HSE06-D3(BJ)//r2SCAN+rVV10 run on hydrogen-covered silicon (001)-2×1 surface with its in-plane lattice parameter changed by +1.5%, neutral C atom on Si's site, 2.44 nm² cell (remark: r2SCAN+rVV10 missed its lab check) finished: layer-9-to-top-layer segregation energy, negative values favour segregation = -1.09 eV, energy change on moving the atom from the ninth to the second layer = -0.47 eV, energy of the atom in the third layer between the dimer rows relative to the ninth layer = 0.50 eV, layer-9-to-layer-3 segregation energy, beneath-dimer-row position, negative values favour segregation = -0.64 eV, ΔE(9→4) between dimer rows, negative when favorable = 0.31 eV, E_seg(9→4), site below a dimer row, negative = favourable = -0.47 eV
rev-vdW-DF2//r2SCAN+rVV10 run on Br-terminated Si(001)-(2×1), neutral Ge atom on Si's site, 2.36 nm² cell (remark: r2SCAN+rVV10 missed its lab check) finished: layer-9-to-top-layer segregation energy, negative values favour segregation = 0.16 eV, energy change on moving the atom from the ninth to the second layer = -0.03 eV, energy of the atom in the third layer between the dimer rows relative to the ninth layer = -0.03 eV, layer-9-to-layer-3 segregation energy, beneath-dimer-row position, negative values favour segregation = 0.01 eV, ΔE(9→4) between dimer rows, negative when favorable = -0.04 eV, E_seg(9→4), site below a dimer row, negative = favourable = 0.03 eV